DFT results

Formula & Symmetry & Case & Theory & Remark & Result & experiment \\
\hline
half-Heusler YNiSb & - & (001) plane strained biaxially by +3.6% & PBEsol & - & density 6.861 g/cm³; mean distance to the nearest neighbour 2.768 Å; shortest distance from Ni to its first shell of neighbours 2.768 Å; longest distance from Ni to its first shell of neighbours 2.768 Å; strain normal to the (001) plane -1.468 % & - \\
cubic Laves phase YAl2 & - & - & PBEsol & - & density 3.988 g/cm³; mean distance to the nearest neighbour 2.919 Å; lattice constant a 7.808 Å; mean distance from the Y site to its 16 nearest neighbours 3.273 Å & density 3.933 g/cm³ (X-ray density), a = 7.86 Å (MgCu2 type (C15)) \\
ZnSe & - & (001) plane strained biaxially by +2.25% & PBEsol & - & density 5.285 g/cm³; mean distance to the nearest neighbour 2.453 Å; shortest distance from Se to its first shell of neighbours 2.453 Å; longest distance from Se to its first shell of neighbours 2.453 Å; strain normal to the (001) plane -2.761 % & unstrained ZnSe (F-43m): density 5.27 g/cm³ (300 K) \\
cubic Mo3TiN4 & Pm-3m & - & PBEsol & - & density 8.352 g/cm³; mean distance to the nearest neighbour 2.135 Å; lattice constant a 4.271 Å; mean distance from the Mo site to its 6 nearest neighbours 2.135 Å & - \\
antifluorite Li2Se & - & -0.8% uniaxial deformation along [001] & PBEsol & - & density 2.946 g/cm³; mean distance to the nearest neighbour 2.571 Å; shortest distance from Se to its first shell of neighbours 2.571 Å; longest distance from Se to its first shell of neighbours 2.571 Å; mean transverse strain 0.173 % & unstrained Li2Se (fluorite, Fm-3m): density 2.83 g/cm³ (X-ray) \\
MoWAl6 & P4/mmm & - & PBEsol & - & density 6.161 g/cm³; mean distance to the nearest neighbour 2.682 Å; lattice constant a 3.793 Å; lattice constant c 8.274 Å; mean distance from the Mo site to its 12 nearest neighbours 2.767 Å & - \\
cubic CoSn & Pm-3m & - & PBEsol & - & density 9.865 g/cm³; mean distance to the nearest neighbour 2.688 Å; lattice constant a 3.104 Å; mean distance from the Sn site to its 8 nearest neighbours 2.688 Å & - \\
A15 V3Si & Pm-3n & - & PBEsol & - & density 5.978 g/cm³; mean distance to the nearest neighbour 2.393 Å; lattice constant a 4.649 Å; mean distance from the Si site to its 12 nearest neighbours 2.599 Å & density 5.73 g/cm³, a = 4.712 Å \\
B20 PtGa & - & - & PBEsol & - & density 14.92 g/cm³; mean distance to the nearest neighbour 2.591 Å; lattice constant a 4.904 Å; mean distance from the Ga site to its 7 nearest neighbours 2.626 Å & a = 4.91 Å (FeSi type, X-ray diffraction) \\
β-SiC & - & -2% uniaxial deformation along [001] & PBEsol & - & density 3.233 g/cm³; mean distance to the nearest neighbour 1.884 Å; shortest distance from C to its first shell of neighbours 1.884 Å; longest distance from C to its first shell of neighbours 1.884 Å; mean transverse strain 0.552 % & unstrained SiC (3C, F-43m): density 3.2 g/cm³ (300 K) \\
WIr2Ti & P4/mmm & - & PBEsol & - & density 17.41 g/cm³; mean distance to the nearest neighbour 2.726 Å; lattice constant a 2.799 Å; lattice constant c 7.500 Å; mean distance from the Ti site to its 12 nearest neighbours 2.751 Å & - \\
trigonal HfSiC2 & P3m1 & - & r2SCAN & - & density 7.313 g/cm³; mean distance to the nearest neighbour 1.946 Å; lattice constant a 3.365 Å; lattice constant c 5.340 Å; mean distance from the Hf site to its 4 nearest neighbours 2.116 Å & - \\
tetragonal TiInN2 & P4/mmm & - & PBEsol & - & density 7.125 g/cm³; mean distance to the nearest neighbour 2.203 Å; mean distance from Ti to its 6 nearest neighbours 2.232 Å; mean distance from In to its 6 nearest neighbours 2.232 Å & - \\
rhombohedral Hg2STe & R3m & - & PBEsol & - & density 7.775 g/cm³; mean distance to the nearest neighbour 2.615 Å; lattice constant a 4.384 Å; lattice constant c 21.59 Å; mean distance from the Hg site to its 4 nearest neighbours 2.695 Å & - \\
Cd4TeS3 & Cm & - & PBEsol & - & density 5.185 g/cm³; mean distance to the nearest neighbour 2.564 Å; lattice constant a 15.66 Å; lattice constant b 4.250 Å; lattice constant c 7.325 Å; β of the conventional cell 117.8 ° & - \\
Pd & - & (001) plane strained biaxially by +0.75% & PBEsol & - & density 12.11 g/cm³; mean distance to the nearest neighbour 2.735 Å; shortest distance from Pd to its first shell of neighbours 2.735 Å; longest distance from Pd to its first shell of neighbours 2.761 Å; strain normal to the (001) plane -1.165 % & unstrained Pd (Fm-3m): density 12 g/cm³ (at STP) \\
monoclinic CsK2La3S6 & C2/m & - & PBEsol & - & density 3.838 g/cm³; mean distance to the nearest neighbour 2.972 Å; lattice constant a 7.387 Å; lattice constant b 12.79 Å; lattice constant c 7.904 Å; β of the conventional cell 108.2 ° & - \\
rock-salt RbBr & Fm-3m & - & PBEsol & - & density 3.430 g/cm³; mean distance to the nearest neighbour 3.421 Å; lattice constant a 6.842 Å; mean distance from the Br site to its 6 nearest neighbours 3.421 Å & density 3.36 g/cm³, a = 6.868 Å (NaCl structure, x-ray diffraction) \\
trigonal ZrTi2C3 & P-3m1 & - & r2SCAN & - & density 5.532 g/cm³; mean distance to the nearest neighbour 2.219 Å; lattice constant a 3.165 Å; lattice constant c 7.714 Å; mean distance from the Ti site to its 6 nearest neighbours 2.203 Å & - \\
rock-salt SrSe & Fm-3m & - & PBEsol & - & density 4.632 g/cm³; mean distance to the nearest neighbour 3.102 Å; lattice constant a 6.205 Å; mean distance from the Sr site to its 6 nearest neighbours 3.102 Å & density 4.54 g/cm³, a = 6.243 Å (NaCl type, 298 K) \\
cubic ScCl3 & Pm-3m & - & r2SCAN & - & density 2.050 g/cm³; mean distance to the nearest neighbour 2.484 Å; lattice constant a 4.968 Å; mean distance from the Cl site to its 2 nearest neighbours 2.484 Å & ScCl3 (D0_5 type, R-3): density 2.39 g/cm³ \\
trigonal Zr2As2S & P-3m1 & - & r2SCAN & - & density 5.008 g/cm³; mean distance to the nearest neighbour 2.642 Å; lattice constant a 3.794 Å; lattice constant c 9.690 Å; mean distance from the As site to its 4 nearest neighbours 2.902 Å & - \\
half-Heusler ScNiSb & F-43m & +2.4% uniaxial strain along [001] & PBEsol & - & density 6.720 g/cm³; mean distance to the nearest neighbour 2.626 Å; shortest distance from Sb to its first shell of neighbours 2.626 Å; longest distance from Sb to its first shell of neighbours 2.626 Å; mean transverse strain -0.525 % & - \\
cubic VSc & Pm-3m & - & PBEsol & not the ground state & density 4.256 g/cm³; mean distance to the nearest neighbour 2.897 Å; lattice constant a 3.345 Å; mean distance from the Sc site to its 8 nearest neighbours 2.897 Å & - \\